Q: What does PBEsol give for SrCaPtAu [F-43m] (remark: without LO-TO splitting)?
A: The ω_max(Γ) is 181 cm-1.

Task: estimate the r2SCAN result for GaAgFr2F6 [Fm-3m] (+1.5% biaxial strain parallel to (111)) (remark: without LO-TO splitting).
Answer: ω_max(Γ) 494 cm-1

Task: estimate the PET-OMat-S (machine-learned potential) result for Zn2CdTe3 [C2221] (remark: without LO-TO splitting).
Answer: ω_max(Γ) 174 cm-1

Task: estimate the PET-MAD-S 1.6 (machine-learned potential) result for PtNb2 [I4/mcm] (remark: without LO-TO splitting).
Answer: ω_max(Γ) 264 cm-1

Task: estimate the r2SCAN result for Al3PAsSb [C222] ([010] axis strained uniaxially by -1%) (remark: without LO-TO splitting).
Answer: ω_max(Γ) 406 cm-1

Q: What does HSE06 give for In2Na2OSe3 [C2] (at the lattice parameters of Na2Ga2OSe3) (remark: without LO-TO splitting)?
A: The ω_max(Γ) is 573 cm-1.

Q: What does r2SCAN give for Mg3Cu3S4Te2 [P3m1] (remark: without LO-TO splitting)?
A: The ω_max(Γ) is 398 cm-1.

Q: What does PET-OMat-S (machine-learned potential) give for Mg2SiGe2 [Cm] (remark: doubtful: it relaxed to a cell whose proportions differ from the given one's by over 8%; without LO-TO splitting)?
A: The ω_max(Γ) is 336 cm-1.

Task: estimate the r2SCAN result for In2SeBr4 [I4/mmm] (remark: without LO-TO splitting).
Answer: ω_max(Γ) 159 cm-1

Task: estimate the HSE03 result for WTaSi2 [Amm2] (remark: without LO-TO splitting).
Answer: ω_max(Γ) 477 cm-1

Task: estimate the PBEsol result for BaLi4N2 [I41/amd] (remark: without LO-TO splitting).
Answer: ω_max(Γ) 700 cm-1

Task: estimate the PET-MAD-S 1.6 (machine-learned potential) result for GeTa3C3Sn [Amm2] (remark: without LO-TO splitting).
Answer: ω_max(Γ) 638 cm-1

Task: estimate the Stillinger-Weber (force field) result for Zn5STe4 [R3m] (+1.12% shear strain between [11-20] and [0001]) (remark: without LO-TO splitting).
Answer: ω_max(Γ) 399 cm-1

Q: What does r2SCAN give for AlYTe3 [P21/m] (remark: without LO-TO splitting)?
A: The ω_max(Γ) is 385 cm-1.

Task: estimate the r²SCAN+D3(BJ) result for Al2S2IBr [Cm] ([010], [100] shear strain component = +3.6%) (remark: without LO-TO splitting).
Answer: ω_max(Γ) 493 cm-1

Q: What does r2SCAN give for SnPbSe2 [P4/mmm] (remark: without LO-TO splitting)?
A: The ω_max(Γ) is 89 cm-1.

Task: estimate the PET-OMat-S (machine-learned potential) result for C15 V2Ta (remark: without LO-TO splitting).
Answer: ω_max(Γ) 348 cm-1

Task: estimate the PBEsol result for Cu2YMg [Fm-3m] (remark: without LO-TO splitting).
Answer: ω_max(Γ) 239 cm-1

Q: What does PET-OMAD-S (machine-learned potential) give for RhTa [Pmma] (at the lattice parameters of MoRh) (remark: without LO-TO splitting)?
A: The ω_max(Γ) is 261 cm-1.

Task: estimate the PBEsol result for Al2CuMo [P4/mmm] (remark: without LO-TO splitting).
Answer: ω_max(Γ) 377 cm-1

Task: estimate the PBEsol result for ZnPb2MgTe4 [R3m] (at the lattice parameters of MgHg2ZnTe4) (remark: without LO-TO splitting).
Answer: ω_max(Γ) 315 cm-1

Q: What does PBEsol give for CuGe4SSe4 [R3m] (remark: without LO-TO splitting)?
A: The ω_max(Γ) is 320 cm-1.

Experiment gives HfO2 (monoclinic, P21/c) at ambient pressure a highest zone-centre phonon of 774 cm⁻¹ (highest Raman-active mode, Raman spectroscopy).
Q: What does PET-OMAD-S (machine-learned potential) give for anatase HfO2 [I41/amd] (at 6 GPa) (remark: without LO-TO splitting)?
A: The ω_max(Γ) is 671 cm-1.

Task: estimate the HSE06 result for Pd7Co [Fm-3m] (remark: without LO-TO splitting).
Answer: ω_max(Γ) 236 cm-1